Calculated properties

formula & system & method & remark & ΔE$_B$(O 1s, initial state) with respect to the pristine-film O average [eV] & initial-state O 1s core-level binding energy shift relative to the same atom in the defect-free structure [eV] \\
\hline
amorphous InGaZnO$_4$ with a low mass density of 5.53 g cm⁻³ & O atom (bonded to 3 Ga; 2.89 Å from the defect) at an O vacancy holding one H (charge +1; as H on metal; the missing O was bonded to 3 In and 1 Ga; nearest metals Ga at 1.9 Å, In at 2.5 Å, In at 2.5 Å, In at 2.6 Å and Ga at 3.3 Å) & r²SCAN & not checked against measurements; a learned potential made the glass; without the cell's charged background, about 0.2 eV higher per unit of positive charge; with the core hole its sign may differ & 0.09 & -0.06 \\